Simulation summary

Compound; Symmetry; Case; Theory; Remark; Minimum principal value of the onsite force-constant tensor Φ_ii of the lanthanum atom [eV/Å²]; La self-force constant in the principal direction of intermediate stiffness [eV/Å²]; on-site force constant of La along the stiffest direction [eV/Å²]
4H-CSi; P6_3mc; lanthanum substitutional on carbon, 4H polytype, hexagonal C site, charge state -1, La relaxed off-center; PBEsol; from a small supercell, whose images affect the defect strongly; 12.8; 14.5; 17.8